DFT results

r2SCAN run on orthorhombic Pr2Au3In5 in No. 36 finished: phonon-limited resistivity at 300 K along the best direction = 38.28 μΩ cm
r²SCAN, for the best-conducting or the mean polarisation run on hexagonal TmMgGa in No. 189 (remark: above a zero of ε1 at 0.27 eV that is too damped to count) finished: energy of the lowest plasmon for the best-conducting or the mean polarisation = 13.49 eV
r2SCAN run on Cu6AlGe in Pmm2 finished: ratio of the second-greatest to the greatest of the three principal plasma energies = 0.84, share of sunlight that a flat surface absorbs = 26 %, transmittance of daylight through a film 10 nm thick = 38 %, plasmonic quality −ε1/ε2 at 633 nm = 1.07, reflectance at 633 nm = 66 %, contrast of the reflectance between polarisations at 633 nm = 13 points
r2SCAN run on Sc6SeS5 in C2/m finished: net magnetic moment = 0.0 μB per atom